Simulation summary

Compound  Symmetry  System  Theory  Remark  Result  lab value
AsS$_4$Y$_5$  Immm  -  r2SCAN meta-GGA  -  enthalpy of formation -2.19 eV/atom  -
Ba$_{24}$O$_{36}$ReZr$_5$  P-3  (10-11) face  r2SCAN meta-GGA  -  surface formation energy 0.73 J m⁻²  -
HfZr2N2  C2/m  (101) surface  r2SCAN meta-GGA  -  surface formation energy 1.81 J m⁻²  -
GaMg$_2$N$_4$Sb  Pmn2$_1$  Na in an interstitial position ($\mathrm{Na_{i}}$)  the study of a defect (r²SCAN, against HSE06's band edges)  -  ΔE$_f$ of the defect at midgap under optimal growth conditions for its formation 1.93 eV; formation energy of interstitial Na at mid-gap, referenced to elemental Na 1.01 eV  -
As$_{32}$Be$_{16}$Ge$_8$MoSn$_7$  P-4  -  r2SCAN meta-GGA  the magnetic order is undecided  maximum local magnetic moment 1.32 μ_B; magnetisation μ$_{0M}$ 0.02 T; energy of the lowest non-ferromagnetic order relative to the ferromagnetic state -1 meV per magnetic atom  -
Fe$_3$GaSn$_2$  P6/mmm  (10-10) face  r2SCAN meta-GGA  -  surface formation energy 1.26 J m⁻²  -
AlB2-type niobium diboride  P6/mmm  -  RPA on RPBE's orbitals, for r²SCAN's lowest face  -  RPA surface energy 2.14 J m⁻²  -
Hf$_3$N$_4$Y  Pm-3m  -  r²SCAN+rVV10  -  K$_0$ 257 GPa  -
Ba$_2$HgI$_6$  P2$_1$/c  -  r²SCAN+rVV10  -  density 5.58 g/cc; E$_{compound}$ − E$_{competing}$ phases 14 meV atom⁻¹; cohesive energy 3.04 eV/atom  -
SrPbGeO4  P212121  -  HSE06 hybrid DFT  -  magnetization M 0.00 μB per atom  -
CuLaNi$_4$  P-6m2  (10-10) face  r2SCAN meta-GGA  -  surface formation energy 1.72 J m⁻²  -
KLuTe$_2$  R-3m  -  r²SCAN+rVV10  -  degree of elongation of the equilibrium particle shape 1.01; Wulff shape flatness 1; largest {hkl} Wulff area fraction 83 %; surface energy weighted by Wulff facet area fractions 0.423 J m⁻²; nanoparticle formation energy (size 5 nm) -1.448 eV/atom; sphericity of the equilibrium crystal shape 0.84  -
MnO$_3$Zr  R3c  (01-15) face  r2SCAN meta-GGA  -  surface formation energy 1.43 J m⁻²  -
Ge$_3$Y$_4$  I-43d  -  RPBE  -  RPBE adsorption energy difference ΔE_H − ΔE_OH 1.60 eV  -
CdI$_2$ (cadmium iodide)  I-42d  -  r²SCAN+rVV10  -  K$_0$ 12 GPa  CdI2 (CdI2 type, P-3m1): bulk modulus 18.04 GPa (298 K, isothermal, Hill average of single-crystal elastic constants, Brillouin scattering)
Cu$_2$Li$_5$Ni$_3$O$_{10}$  P-1  (-111) face  r2SCAN meta-GGA  -  surface formation energy 1.22 J m⁻²  -
Fe$_2$Ga$_3$Mn$_4$  I4/mmm  -  r2SCAN meta-GGA  -  shear modulus 44 GPa; elastic modulus 115 GPa  -
MgSe$_4$Zn$_3$  P-43m  -  r2SCAN meta-GGA  -  K$_0$ 61 GPa  -
TaW$_4$  I4/m  -  r2SCAN meta-GGA  -  K$_0$ 296 GPa  -
MgS$_4$Zn$_3$  P-43m  (110) face  r2SCAN meta-GGA  -  surface formation energy 0.58 J m⁻²  -
AgSn$_3$Te$_4$  P2/c  -  r²SCAN+rVV10  -  K$_0$ 52 GPa  -
Cd$_{11}$IrTe$_{16}$Zn$_4$  I-42m  -  r²SCAN+rVV10  -  enthalpy of formation -0.42 eV/atom  -
Al$_{31}$O$_{48}$W  R3  -  r2SCAN meta-GGA  -  enthalpy of formation -3.22 eV/atom  -
Au$_{15}$Pt  P-6m2  -  r2SCAN meta-GGA  -  enthalpy of formation 0.01 eV/atom  -